DFT results

## Co2RuSi2 (space group I4/mmm), +2% biaxial strain in the (001) plane
r²SCAN results
remark: without LO-TO splitting
highest optical phonon frequency at Γ: 542 cm-1

## SrCaSb (space group I4/mmm)
BEEF-vdW results
E_form: -0.9 eV atom⁻¹

## tetragonal LiN3 (space group I4/mcm)
r²SCAN results
directionally averaged hole effective mass (harmonic mean): 1.295 m_0

## CdZn6S7 (space group R3m), +5.4% shear strain between [11-20] and [0001]
HSE results
calculated E_g^dir: 2.723 eV
strain energy per atom: 5.024 meV atom⁻¹
shear stress component: 1.439 GPa